First-principles data

crystal, symmetry, system, method, remark, result, observed
BaPd2Bi3, R-3m, "neutral C interstitial, 24-atom cell, from the pure elements", r2SCAN, -, defect formation energy 5.0 eV, -
Ba3Sc2ZrO9, P-3m1, -, MACE-MPA-0 (machine-learned potential), -, compression modulus 122 GPa, -
CNb2Sb, R-3m, "point defect Ge_Sb, 1 of 13 replaced", r2SCAN, -, density of states within about 0.4 eV of the Fermi energy 0.626 states/eV per atom, -
Ga2MgNb, P4/mmm, "point defect V_Nb⁰, periodic cell with 32 atoms", HSE06, -, density of states within about 0.4 eV of the Fermi energy 0.280 states/eV per atom, -
Ag5BaZn2 (010) surface, Immm, 11.4 Å thin film, HSE06, doubtful, density of states within about 0.2 eV of the Fermi energy 0.320 states/eV per atom, -
ClO3Tl, R3m, -, HSE06, -, calculated maximum bandgap in the neighbourhood of the Fermi energy 5.682 eV; calculated ε(lowest unoccupied) − ε(highest occupied) 5.682 eV, -
BaGa3Mg, -, "thin (100)-oriented layer, approx. thickness 14 Å, Al instead of the outermost Ga", r2SCAN, -, WF 3.5 eV, -
GeN4Sn2, Imma, -, PBEsol, -, calculated Eg 0.5 eV, -
silicon monotelluride (SiTe), C2, -, HSE06+D3(BJ), -, calculated Eg 0.8 eV, "SiTe (amorphous): optical gap 1.24 eV (mobility edge to mobility edge transition, pump-probe reflectivity)"
O7Sc2V2 (010) surface, C2/m, 13.3 Å thin film, PBEsol, -, maximum site-projected spin moment 0.775 μ_B, -
Ga5Al7, C2/m, "(100) surface, 13.1 Å film", r2SCAN, doubtful, density of states within about 0.2 eV of the Fermi energy 0.342 states/eV per atom, -
Fr2Te3 (110) surface, Cmc2_1, 13.9 Å thin film, HSE12, -, electron affinity (EA) 2.7 eV, -
BaLaTe2, R-3m, -, vdW-DF, doubtful, density of states within about 0.4 eV of the Fermi energy 0.822 states/eV per atom, -
Hf2S5SeSn, Cm, -, r²SCAN+D3(BJ), -, ΔHf -1.4 eV per atom, -
Co5MnZn2 (100) surface, I4/mmm, 4.0 Å thin film, HSE06, -, calculated Eg 0.0 eV, -
Sb3Sc4Se, Cmmm, "point defect Nb_Sb (site 1 of 2), 1 of 12 replaced", LDA, doubtful: it includes the strain energy of another functional's geometry, substitutional energy 4.6 eV, -
Sr4Al2Ge2AsP, Pm, -, r2SCAN, -, average P nearest-neighbor distance 2.276 Å; average As nearest-neighbor distance 2.364 Å, -
Ca4AuAg2In, R-3m, "Y substituting for Ca (14-fold site), 1 in 16", PBEsol, -, density of states within about 0.4 eV of the Fermi energy 0.590 states/eV per atom, -
Nb3Ru (001) surface, Cmcm, 6.8 Å thin film, HSE06, -, calculated Eg 0.0 eV, -
N5NbZr4, R-3m, "point defect H_i⁰, periodic cell with 30 atoms", r2SCAN, -, maximum host-atom displacement 0.151 Å, -
YIrGa, Pnma, "(001) surface, 15.4 Å film", HSE03, -, WF 2.9 eV, -
Co5Se8, I-4m2, "neutral Se-on-Co antisite (4-fold site), 26-atom cell", r²SCAN+rVV10, -, density of states within about 0.4 eV of the Fermi energy 0.505 states/eV per atom, -
Au4Pd2Sr, I4/mmm, "point defect V_Pd⁰, vs. pure elements, 28 atoms/cell", vdW-DF3-opt1, doubtful: it includes the strain energy of another functional's geometry, defect formation energy 1.4 eV, -
AlB2-type yttrium diboride, -, "point defect Se_B, 1 of 36 replaced", PBEsol, -, substitutional energy -0.3 eV, -